| Compound | Space group | Functional | Absolute value of eQV_zz/h at the gallium nucleus [MHz] | Position of the highest-frequency peak in the gallium NQR spectrum [MHz] | zz component of the As electric-field-gradient tensor in its principal axis system [×10²¹ V/m²] | Asymmetry parameter of the electric field gradient at As | Absolute value of eQV_zz/h at the arsenic nucleus [MHz] | Position of the highest-frequency peak in the arsenic NQR spectrum [MHz] |
|---|---|---|---|---|---|---|---|---|
| GaBa2AsP | Pmmn | r2SCAN+rVV10 | 25.9 | 14.8 | 14.5 | 0.75 | 109 | 59.5 |